{"formula": "(101) surface of α-cristobalite SiO2 with a single-silanol density of 4.9 nm⁻²", "case": "etch step (*O)2TiF2 + HF(g) → (*O)TiF3 + *OH (HF breaking the Ti-O back bond; once the site has reacted with 1 HF; Ti in place of the reacting Si atom; the site also has a dative bond to *OH), 1.63 nm² cell", "xc": "RPBE//r²SCAN+rVV10", "remark": "not checked against measurements", "E_ads of the reactant (negative if bound) [eV]": -0.39, "reaction energy from separated reactants to product [eV]": -0.12}
{"formula": "(2×1)-reconstructed Si(100) surface with each dimer atom capped by a single F", "case": "etch step (*Si)2(*SiF)SiF + HF(g) → (*Si)2SiF2 + *SiHF (HF breaking the Si-Si dimer bond; biaxially strained by -2%), 1.14 nm² cell", "xc": "HSE06-D3(BJ)//r²SCAN+rVV10 with a ωB97M-V cluster correction", "remark": "not checked against measurements", "E_ads of the reactant (negative if bound) [eV]": -0.33, "reaction energy from separated reactants to product [eV]": -1.54}
{"formula": "HfF4(100) with a single HfF4 unit added", "case": "ligand transfer F* + Al(CH3)3 → CH3* + AlF(CH3)2, which hands CH3 to the added Hf atom (originally bonded to 6 F), 1.52 nm² cell", "xc": "rev-vdW-DF2//r²SCAN+rVV10", "remark": "not checked against measurements", "reactant adsorption energy before reaction (negative means binding) [eV]": -1.18, "energy of the separated products relative to the separated reactants [eV]": 0.21, "reaction energy from the separated reactants to the adsorbed products, before desorption [eV]": -1.58, "ΔE_des of the gaseous product [eV]": 1.79}
{"formula": "adsorbate-free rutile-type SnO2(110)", "case": "ligand transfer O* + CCl4 → O-CCl3* + Cl*, which hands Cl to a top Sn atom (originally bonded to 5 O), 1.29 nm² cell", "xc": "RPBE//r²SCAN+rVV10", "remark": "not checked against measurements; sensitive to the slab's thickness", "reactant adsorption energy before reaction (negative means binding) [eV]": 0.36, "best-site reaction energy, ΔE_r, with the separated reactants as the zero of energy [eV]": -1.00}
{"formula": "hydroxylated monoclinic HfO2(-111) with 2.3×10¹⁴ cm⁻² terminal and 2.3×10¹⁴ cm⁻² bridging OH groups", "case": "reaction O-H* + SiMe2(NMe2)2 → O-SiMe2(NMe2)* + HNMe2 (first ligand exchange), 1.31 nm² cell", "xc": "rev-vdW-DF2//r²SCAN+rVV10", "remark": "not checked against measurements", "reactant adsorption energy (negative if bound) [eV]": -1.10, "reaction energy at the most stable site found, from separated reactants to separated products [eV]": -1.49}
{"formula": "fluorinated β-Ga2O3(010), with 2.9 terminal F and 8.7 bridging F per nm²", "case": "etch step HBr(g) → Br (on 1 Ga) + H (on 1 O) (HBr splitting its H-Br bond, starting over Ga and O), 1.37 nm² cell", "xc": "r²SCAN+rVV10", "remark": "not checked against measurements; the surface is metastable, as it has a lower form", "E_ads of the reactant (negative if bound) [eV]": -0.77, "reaction energy from separated reactants to product [eV]": -0.85, "energy of the same dissociation (from the separated reactants to its lowest product found, which may be bonded otherwise than in the equation) [eV]": -1.20}
{"formula": "surface-fluorinated α-Al2O3(0001), 15.3 F nm⁻²", "case": "ligand transfer F* + SiCl4 → Cl* + SiFCl3, which hands Cl to a top Al atom (originally bonded to 3 O and 3 F; already with 1 Cl in place of as many F), 1.37 nm² cell", "xc": "RPBE//r²SCAN+rVV10", "remark": "not checked against measurements", "reactant adsorption energy before reaction (negative means binding) [eV]": 0.19, "ΔE_rxn (separated reactants → separated products, lowest-energy surface configuration found) [eV]": 1.03}
{"formula": "a-InGaZnO4 with 6.9 OH/nm²", "case": "reaction O-ZrCl3* + H2O → O-ZrCl2(OH)* + HCl (co-reactant's ligand exchange; following O-H* + ZrCl4 → O-ZrCl3* + HCl; the grafted Zr is bonded to one O and one OH of the surface), 1.16 nm² cell", "xc": "r²SCAN+rVV10", "remark": "not checked against measurements; one patch of a glass that a learned potential made; the reference surface relaxed to a lower form", "reactant adsorption energy (negative if bound) [eV]": -0.93, "reaction energy at the most stable site found, from separated reactants to separated products [eV]": 0.41}
{"formula": "GaAs(110), with one OH on each top Ga and one H on each top As", "case": "reaction O-H* + SiMe3(NMe2) → O-SiMe3* + HNMe2 (first ligand exchange), 1.35 nm² cell", "xc": "RPBE//r²SCAN+rVV10", "remark": "not checked against measurements", "reactant adsorption energy (negative if bound) [eV]": 0.21, "reaction energy with both reactants and products at infinite separation [eV]": -0.52, "reaction energy from separated reactants to adsorbed products, before desorption [eV]": -0.32, "energy of desorption of the gaseous product [eV]": -0.19}
{"formula": "β-Si3N4(0001) with 6.0 surface NH2 and 6.0 surface NH species per square nanometre", "case": "reaction N-SiH2Cl* + N2H4 → N-SiH2(NHNH2)* + HCl (co-reactant's ligand exchange; following N-H* + SiH2Cl2 → N-SiH2Cl* + HCl; the grafted Si is bonded to one NH of the surface), 1.50 nm² cell", "xc": "ωB97M-V//r²SCAN+rVV10 with a CCSD(T) cluster correction", "remark": "not checked against measurements", "reactant adsorption energy (negative if bound) [eV]": -0.45}
{"formula": "hydroxylated monoclinic ZrO2(001), with 7.5 bridging OH per nm²", "case": "reaction O-H* + Hf(NMe2)4 → O-Hf(NMe2)3* + HNMe2 (first ligand exchange), 1.07 nm² cell", "xc": "r²SCAN+rVV10", "remark": "not checked against measurements; crowded by its periodic images", "reactant adsorption energy (negative if bound) [eV]": -2.23}
{"formula": "amorphous Si2N2O terminated with 1.7 NH2, 3.4 OH and 3.4 NH groups per nm²", "case": "etch step (*NH)(*O)SiF2 + H2O(g) → (*O)SiF2(OH) + *NH2 (H2O breaking the Si-N back bond; once the site has reacted with 1 HF), at the Si that starts bonded to F at 1.58, F at 1.60, O at 1.62 and N at 1.68 Å, whose 1.68 Å bond breaks, 1.18 nm² cell", "xc": "r²SCAN+rVV10", "remark": "not checked against measurements; one patch of a glass that a learned potential made; one site of one small amorphous model; the surface is metastable, as it has a lower form", "E_ads of the reactant (negative if bound) [eV]": -0.63, "E(product) − E(separated reactants) at the best site found [eV]": 0.55}